Simulation summary

DD-r²SCANH with spin-orbit coupling gives wurtzite-derived Zn₂PN₃ an energy by which the lowest direct gap exceeds the band gap with the DD-r2SCANH functional of 0.80 eV.
DD-r²SCANH with spin-orbit coupling gives Sr₂NiH₄ (strontium nickel hydride) [C2/c] an energy by which the lowest direct gap exceeds the band gap with the DD-r2SCANH functional of 0.02 eV.